With DFT (PBE), we obtain for ordered Ga<sub>0.5</sub>Al<sub>0.5</sub>N (space group P3m1) (under biaxial strain of -1% in the (0001) plane) an average electron effective mass of 0.24 m_e.

Calculations on InGa3As2Sb2 (space group P3m1) with DFT (PBE) yield a volume per atom of 28.4 Å^3/atom.

With DFT (PBE), we obtain for lonsdaleite (carbon) a theoretical energy band gap of 3.35 eV. In experiments on C (diamond, Fd-3m), the band gap is 5.5 eV (298 K).

Calculations on Al<sub>3</sub>P<sub>2</sub>As (space group P3m1) with DFT (PBE) yield a crystallographic density D<sub>x</sub> of 2.776 g/cm³, an average nearest-neighbor distance of 2.398 Å, a unit-cell edge length a of 3.945 Å, a c-axis length of 9.666 Å and a mean Al-site bond distance (CN = 4) of 2.417 Å.